Q: What does HSE12s give for WMoSi4C6 [P3m1]?
A: The density of states within about 0.4 eV of the Fermi level is 0.218 states/eV per atom.

Q: What does r2SCAN give for Cd4Al2AsPN8 [Pm]?
A: The density is 6.004 g/cm³, the mean distance to the nearest neighbour is 1.870 Å, the lattice constant a is 5.360 Å, the lattice constant b is 6.221 Å, the lattice constant c is 5.985 Å and the β of the conventional cell is 90.02 °.

Task: estimate the PET-MAD-S 1.6 (machine-learned potential) result for Au2K6IBr3 [C2].
Answer: lowest optical phonon at the zone centre (negative if imaginary) 36.58 cm⁻¹

Task: estimate the rVV10 result for CuSiO3 [Pmma] (remark: not the ground state; without LO-TO splitting).
Answer: highest zone-center phonon frequency 1020 cm⁻¹

Task: estimate the PBEsol result for ScNa2O6Cl [R-3].
Answer: elastic Debye temperature 711.3 K

Q: What does PET-OMat-S (machine-learned potential) give for BeHgCd2S4 [R3m] (remark: without LO-TO splitting)?
A: The highest zone-center phonon frequency is 596 cm⁻¹.

Task: estimate the LDA result for TaV3N [Pm-3m].
Answer: volume 12.1 Å³ per atom

Q: What does r2SCAN-L give for CuCdPt2 [P4mm] (in the Pt2AuCu lattice)?
A: The theoretical band gap is 0.00 eV.

Task: estimate the HSE06+BSE result for Al2LiNaTe4 [I-4].
Answer: refractive index at 589 nm with excitons 2.777

Q: What does LDA give for In2Au2Sb [P-3m1] (uniaxial strain ∥ [11-20]: -3%)?
A: The density of states within about 0.2 eV of the Fermi level is 0.399 states/eV per atom.

Task: estimate the HSE06 result for Ba2In2O5 [P21/c] (on the lattice of Ba2Bi2O5).
Answer: mean distance to the nearest neighbour 2.200 Å and mean distance from the In site to its 4 nearest neighbours 2.155 Å

Q: What does PET-OMat-S (machine-learned potential) give for Pb3Pt5 [Cmmm] (remark: doubtful: it relaxed to a cell whose proportions differ from the given one's by over 8%; without LO-TO splitting)?
A: The highest zone-center phonon frequency is 133 cm⁻¹.

Q: What does r2SCAN give for Cu2BaSi [P63/mmc]?
A: The volume is 21.2 Å³ per atom.

Task: estimate the PET-OMAD-S (machine-learned potential) result for In4AlSb3P2 [Cm] (+1% biaxial strain in the (001) plane).
Answer: lowest optical phonon at the zone centre (negative if imaginary) 38.36 cm⁻¹

Q: What does rev-vdW-DF2 give for Nb2TaSe6H3 [Cm]?
A: The volume is 17.1 Å³ per atom.

Task: estimate the PBEsol result for CuAg2Al3O6 [C2/m].
Answer: transverse speed of sound in a polycrystal 3.436 km/s and elastic Debye temperature 521.7 K